First-principles data

Sn₂Pb₃S₃Se₂ (R3̄m) | r²SCAN | formation energy from the elements: -0.6 eV/atom
HfTi₂C (Cmmm) | LAK (remark: doubtful: it includes the strain energy of another functional's geometry) | formation energy from the elements: -0.5 eV/atom
Sc₂PbSnO₆ (R3) | WC (remark: doubtful: it includes the strain energy of another functional's geometry) | formation energy from the elements: -2.5 eV/atom
Ti₂RhAl₈ (P4/mmm) | SevenNet-0 (machine-learned potential) | formation energy from the elements: -0.6 eV/atom
MoRu (Pmmn) | r²SCAN+rVV10 | formation energy from the elements: 0.1 eV/atom
Hg₂Zn₂SeTe₃ (P4̄m2) | BEEF-vdW | formation energy from the elements: -0.3 eV/atom
HfVInN (P-3m1) | HSE06 | formation energy from the elements: -0.9 eV/atom
silver antimony sulfide (Pnma) | r²SCAN+D3(BJ)-ATM | formation energy from the elements: -0.3 eV/atom; vs experimental value: AgSbS2 (phase not stated): formation enthalpy = -103 kJ/mol (298 K, EMF)
ScHfSn (P4/nmm) | r²SCAN | formation energy from the elements: -0.6 eV/atom
K₃Ta₂PO₉ (P3̄m1) | r²SCAN+D3(BJ)-ATM | formation energy from the elements: -2.6 eV/atom
InAl₃P₃As (P3m1) | rVV10 | formation energy from the elements: -0.5 eV/atom
Mg5S2SeTe2 (Cm) | r²SCAN | formation energy from the elements: -1.4 eV/atom
Sc2TaPt3 (Immm) | HSE06 | formation energy from the elements: -1.1 eV/atom
Y₂LaSi₆ (P6/mmm) | PET-OMat-S (machine-learned potential) | formation energy from the elements: -0.6 eV/atom
TiNbC2 (R3m) | r²SCAN | formation energy from the elements: -0.7 eV/atom
In3GaAl2P2As4 (P1) | PBEsol | formation energy from the elements: -0.3 eV/atom
Mg₄Zn₃Ga (P4/mmm) | HSE06 | formation energy from the elements: -0.1 eV/atom
Pb₂CaAsBr₂Cl (P4/mmm) | OFR2 | formation energy from the elements: -1.2 eV/atom
Ti₆In₂N (P3̄m1) | r²SCAN+D3(BJ)-ATM | formation energy from the elements: -0.7 eV/atom
La₂InSi₂ (Immm) | HSE06 (remark: doubtful: it includes the strain energy of another functional's geometry) | formation energy from the elements: -0.7 eV/atom
In6BiSbTe4 (C2/m) | OFR2 | formation energy from the elements: -0.3 eV/atom
Sc6TaO12 (R-3) | r²SCAN | formation energy from the elements: -3.6 eV/atom
InB₂As₂Sb (Imm2) | r²SCAN+rVV10 (remark: doubtful: it includes the strain energy of another functional's geometry) | formation energy from the elements: 0.2 eV/atom
VMo (Pm3̄m) | LAK | formation energy from the elements: -0.1 eV/atom